Simulation summary

Fe9Se2S6 (I4/mmm)
functional: PBEsol+DMFT
largest paramagnetic-state d-shell local moment at long times: 1.222 Bohr magnetons
largest instantaneous d-electron local moment: 2.074 Bohr magnetons
mass enhancement factor: 2.670

K3Na3Cd3Sn2PbS12 (C2)
functional: TPSSh
computed band gap: 2.41 eV

In2BAs3 (P3m1), neutral As vacancy (site 5 of 6), 48-atom cell
functional: r2SCAN
average outward displacement of the defect's nearest neighbors: -0.417 Å
largest displacement magnitude among host-lattice atoms: 0.776 Å

ScMo3Fe8 (P3m1), vanadium dopant on a Mo site (next to 12 Fe and 4 Mo), 1 in 9
functional: r2SCAN
remark: doubtful
energy of substitution: -0.09 eV

YScTa2O8 (C2), S dopant on an O site (site 4 of 4), 1 in 16
functional: HSE06
computed width of the largest electronic gap close to E_F: 4.301 eV
computed occupied-unoccupied gap: 4.301 eV

Fe3B (triiron boride) (Pnma), (010) surface, 6.5 Å film
functional: PBEsol+DMFT
largest paramagnetic-state d-shell local moment at long times: 2.296 Bohr magnetons
largest instantaneous d-electron local moment: 2.599 Bohr magnetons

VNi3, (10-10)-oriented film, about 8 Å thick
functional: PBEsol
a: 4.099 Å
b: 4.927 Å
average nearest-neighbor distance ⟨d_NN⟩: 2.391 Å
thickness d from the bottommost to the topmost atom: 6.838 Å

NbRuSi (P-62m)
functional: r2SCAN
a: 6.371 Å
cell length c: 3.764 Å
density ρ: 8.362 g/cc
average nearest-neighbor distance ⟨d_NN⟩: 2.524 Å
average distance between Ru and its 12 nearest neighbours: 2.742 Å

TaRuPt2 (P4/mmm), neutral O interstitial, 32-atom cell, from the pure elements
functional: OFR2
remark: doubtful: it includes the strain energy of another functional's geometry
defect formation enthalpy ΔH_f: 0.44 eV

Ag2ZnGeSe4 (I-4), Ga dopant on a Ge site, 1 in 5
functional: HSE06
remark: doubtful: it includes the strain energy of another functional's geometry
energy of substitution: -0.02 eV

TaVW4Mo2 (P-4m2), neutral W vacancy (site 3 of 3), 32-atom cell
functional: r2SCAN+D3(BJ)-ATM
electronic density of states near the Fermi level (within about 0.4 eV): 0.570 states/eV per atom

HfPt4S2Se8 (Cm)
functional: HSE06+D3(BJ)
computed minimum direct energy gap: 0.652 eV

LaNiPt3Ga6 (P-6m2)
functional: PBEsol
mean atomic volume: 16.4 Å³/atom

Ga5As3Se3 (Pmm2), S dopant on an As site (site 1 of 2), 1 in 12
functional: HSE06
computed width of the largest electronic gap close to E_F: 1.102 eV
computed occupied-unoccupied gap: 0.000 eV
lab value: undoped Ga2.5As1.5Se1.5 (alloy, sphalerite, F-43m): band gap = 1.6 eV (conductivity and Hall vs temperature)

Co7Pd4Ni5 (Pmm2), Fe dopant on a Ni site (next to 2 Co, 8 Ni and 2 Pd), 20% Fe
functional: BLYP
electronic density of states near the Fermi level (within about 0.4 eV): 1.041 states/eV per atom
spin polarization near the Fermi level: -66.08 %
net spin magnetisation per cell: 18.48 Bohr magnetons
maximum site-projected spin moment: 2.616 Bohr magnetons

VRh, (001)-oriented film, about 13 Å thick (on the ordered crystal's own axes)
functional: r2SCAN
electron work function: 4.78 eV

GaAl3P2As2 (P3m1), neutral Al vacancy (next to 1 As and 3 P), 32-atom cell
functional: PBEsol
remark: doubtful
net spin magnetisation per cell: 0.459 Bohr magnetons
maximum site-projected spin moment: 0.061 Bohr magnetons

CeCr4Mn3O12 (Im-3), neutral Cr-on-Mn antisite, 40-atom cell
functional: PBEsol
remark: not the ground state
average outward displacement of the defect's nearest neighbors: 0.031 Å
largest displacement magnitude among host-lattice atoms: 0.032 Å

PtGeTe (Pca21)
functional: r2SCAN+rVV10
remark: doubtful: it includes the strain energy of another functional's geometry
enthalpy of formation: -0.50 eV per atom

AgHg2TlS4 (I-42m), Cd dopant on a Hg site, 1 in 8
functional: LC-ωPBE
remark: doubtful
computed width of the largest electronic gap close to E_F: 4.941 eV
computed occupied-unoccupied gap: 4.941 eV

B5P2AsSb2 (R3m)
functional: MACE-MPA-0 (machine-learned potential)
mean atomic volume: 14.8 Å³/atom

AlBiSe (P2_1/m), 2D sheet, 1 layer
functional: r2SCAN+D3(BJ)
computed band gap: 1.44 eV

Lu2BiO2, (101)-oriented film, about 7 Å thick (on the ordered crystal's own axes), with Y for the outermost Lu
functional: r2SCAN
remark: doubtful
electron work function: 2.56 eV

Ir2Si (Pnma)
functional: HSEsol+SOC
computed band gap: 0.00 eV

Sr2Mg5Si3 (P4mm), neutral Si-on-Mg antisite (8-fold site), 30-atom cell
functional: TM
electronic density of states near the Fermi level (within about 0.4 eV): 0.298 states/eV per atom

NbCrTe5 (P21/m), (001) surface, 20.1 Å film
functional: HSE06
magnetic moment: 0.42 μB per atom

InGa5P6 (R3), Cd substituting for In, 1 in 4
functional: r2SCAN+D3(BJ)-ATM
remark: doubtful
energy of substitution: 1.17 eV

Ti2TaMo6(100) (C2/m), 7.7 Å film
functional: PBEsol
electron work function: 3.91 eV

Ca2AgZn3Sn4 (P-4m2)
functional: r2SCAN
a: 4.511 Å
cell length c: 11.57 Å

HfSeHBr, neutral Se vacancy in a sheet, 36-atom cell, from the pure elements
functional: PBEsol
defect formation enthalpy ΔH_f: 3.13 eV

ZrSSe (P63mc), neutral Se vacancy, 24-atom cell, from the pure elements
functional: SevenNet-l3i5+D3(BJ) (machine-learned potential)
defect formation enthalpy ΔH_f: 2.90 eV

Hf5Zr2N2(010) (C2/m), 8.8 Å film
functional: r2SCAN
computed band gap: 0.00 eV